hydroxylated α-cristobalite SiO2(101) with 4.9 single silanols per nm², reaction O-Ni(acac)* + H2 → O-NiH* + Hacac (co-reactant's ligand exchange; following O-H* + Ni(acac)2 → O-Ni(acac)* + Hacac; the grafted Ni is bonded to one O and one OH of the surface), 1.63 nm² cell / r2SCAN+rVV10 / TS distance between the H and O atoms that become bonded: 1.13 angstrom / TS distance between the Ni and H atoms that become bonded: 1.59 angstrom / transition-state interatomic distance of the H–H bond broken in the reaction: 1.16 angstrom / R(Ni-O) in the transition-state geometry, shorter of the two bonds broken: 1.93 angstrom / TS bond length of the longer of the two Ni–O bonds that are cleaved: 2.60 angstrom / lower bound on the size of the imaginary frequency along the reaction coordinate at the TS: 150 cm^-1